Simulation summary

crystal & space group & theory & result \\
\hline
UK2I8 & C2/m, monoclinic & r²SCAN+rVV10 & energy above hull 68 meV/atom; cohesive energy 2.84 eV/atom; density 4.15 g/cm³; formation energy with spin-orbit coupling -1.059 eV/atom \\
perovskite RhPrO3 & - & r²SCAN shifted to the HSE06 gap & refractive index at long wavelengths 2.68; electronic permittivity 7.19; refractive index at 589 nm 3.01; birefringence at long wavelengths 0.099; birefringence at 589 nm 0.158; onset of direct absorption at 1 per μm 2.46 eV \\
GaPaSnO6 & P-31c & hybrid DFT (HSE06) & calculated least direct gap 4.85 eV; calculated band gap with spin-orbit coupling 4.59 eV; calculated least direct gap with spin-orbit coupling 4.66 eV \\
PtPd8Ca2Sr & R-3m, rhombohedral & DFT (r2SCAN) & mean Bader basin volume (Sr) 17.8 Å³; mean Bader basin volume (Ca) 13.2 Å³; mean Bader basin volume (Pd) 19.5 Å³; mean Bader basin volume (Pt) 22.9 Å³ \\